DFT results

When the reaction Si-O + H2 → Si-H + H-O of one molecule with one Si-O bond in Si₄₀O₇₀ model of amorphous SiOₓ with x = 1.75 (scissile bond of 1.63 Å chosen to give a low-energy product, attacked Si center 4-fold coordinated by O, departing O 2-fold by Si with a bond angle of 139°) is calculated with r2SCAN+rVV10 (remark: the glass is a bond-switching model), the change in zero-point energy on forming the prereaction complex from the gas-phase molecule and the empty glass is 0.04 eV, the transition-state ΔZPE with respect to the free molecule and the bare glass is 0.12 eV and the zero-point energy correction to the reaction energy (relative to the free gas and the empty glass) is 0.24 eV. When the reaction Si-O + H2 → Si-H + H-O of one molecule with one Si-O bond in amorphous La₂Si₂O₇ network (at a representative 1.63 Å Si–O bond, with the attacked Si coordinated by 4 O, and the leaving O by 1 Si and 2 La at 103° and 134° to that bond) is calculated with r2SCAN+rVV10 (remark: a learned potential made the glass; other bonds change too), the change in zero-point energy on forming the prereaction complex from the gas-phase molecule and the empty glass is 0.18 eV and the zero-point energy correction to the reaction energy (relative to the free gas and the empty glass) is 0.26 eV.